[DFT-HSE06] hexagonal La2O3, Sr(La)-Y(La), charge 0, spin 1/2, about C1 symmetry, nucleus: Sr with 7 O at 2.42 to 2.88 Å, part of the defect, 2.72 Å from the atom with the most spin (remark: a lower, rearranged state exists; the isotropic part lacks core polarization): isotropic hyperfine interaction constant A_iso for ⁸⁷Sr = 6.86 MHz, ⁸⁷Sr anisotropic hyperfine coupling b (A∥ = a + 2b) = 0.41 MHz
[r2SCAN on HSE06 geometries] tetragonal TiSrO3 [I4/mcm], Pt(Ti) center, charge +1, spin 1/2, about C1 symmetry, nucleus: Sr with 12 O at 2.64 to 2.86 Å, 3.38 Å from the atom with the most spin (remark: some of the distortion may be the host's own; the isotropic part lacks core polarization): isotropic hyperfine interaction constant A_iso for ⁸⁷Sr = -1.16 MHz, ⁸⁷Sr anisotropic hyperfine coupling b (A∥ = a + 2b) = -0.35 MHz